The (11$\bar{2}$0) face of NbMoRuC (niobium molybdenum ruthenium carbide) (P$\bar{6}$m2, no. 187) (4.5 Å film) was studied in r2SCAN, where its surface energy equals 2.71 J/m².